Simulation summary

1. AlBN2(11-20) surface (P3m1, #156), film thickness 5.7 Å: GGA-PBEsol ionization energy 5.11 eV
2. beta-mercury(II) sulfide(110) surface, film thickness 10.4 Å: r²SCAN ionization energy 5.75 eV; vs experimental value: HgS (phase not stated): ionisation energy = 5.9 eV (photoelectric threshold)
3. GaInSb2(11-20) surface (P3m1, #156), film thickness 6.8 Å: HSE ionization energy 5.29 eV
4. Ga6P3Sb2As (C2), (100) surface, 18.4 Å film: r²SCAN ionization energy 5.05 eV
5. 4H-SnS2 (P63mc), sheet, 1 layer: HSE ionization energy 7.35 eV; vs experimental value: SnS2 (P-3m1): ionisation energy = 6.44 eV (single crystal, 300 K, slight surface contamination, possible band bending, XPS)
6. NbO5V(010) surface (Cm, #8), film thickness 3.7 Å: RPBE ionization energy 6.60 eV
7. As2Se3 (R-3m), sheet, 1 layer: r²SCAN+rVV10 ionization energy 5.48 eV
8. Al2GeO7Si(010) surface (Cm, #8), film thickness 11.8 Å: SCAN ionization energy 7.40 eV
9. Ga2TeSe (P-3m1), sheet, 2 layers: PBE+D3 ionization energy 5.33 eV
10. corundum-type diindium trisulfide(0001) surface, film thickness 11.9 Å: r²SCAN+rVV10 ionization energy 7.12 eV
11. wurtzite indium monoantimonide(10-10) surface, film thickness 4.0 Å: HSE06+D3(BJ) ionization energy 5.21 eV; vs experimental value: InSb (F-43m): ionisation energy = 4.8 eV (photoemission threshold)
12. C (carbon), point defect Si_C in a sheet, 1 out of 32: HSE (remark: doubtful) ionization energy 4.52 eV
13. CsI2Tl(10-10) surface (P-3m1, #164), film thickness 18.0 Å: HSE06@PBE ionization energy 6.07 eV
14. HfGeO4 (hafnium germanate) (I-4m2, #119), (100) slab, film thickness 5.8 Å: GGA-PBE ionization energy 6.42 eV
15. AsGeHgN(11-20) surface (P3m1, #156), film thickness 7.7 Å: TPSS ionization energy 5.19 eV
16. Ga2TeS, sheet: DFT-LDA (remark: doubtful) ionization energy 5.75 eV
17. C2SiZr(11-20) surface (R3m, #160), film thickness 8.2 Å: r²SCAN ionization energy 3.70 eV
18. HgSeTeZn(11-20) surface (R3m, #160), film thickness 4.3 Å: PBEsol+D3 ionization energy 5.42 eV
19. Mg2O3Zn(001) surface (Immm, #71), film thickness 9.1 Å: WC ionization energy 4.21 eV
20. AlAs2Ga2P(100) surface (I-4m2, #119), film thickness 5.9 Å: HSE06@PBE ionization energy 5.61 eV
21. Sc2F3Br3 (R3), sheet, 2 layers: PBE0+D3(BJ) (remark: doubtful) ionization energy 6.38 eV
22. GeSe4Sn (P2/m, #10), nanosheet, 4 ML: r²SCAN+D3(BJ) ionization energy 5.98 eV
23. zinc blende beryllium monosulfide(110) surface (F-43m, #216), film thickness 20.7 Å: SCAN ionization energy 6.75 eV
24. InN2Sc(110) surface (P4/mmm, #123), film thickness 9.0 Å: GGA-PBE ionization energy 3.63 eV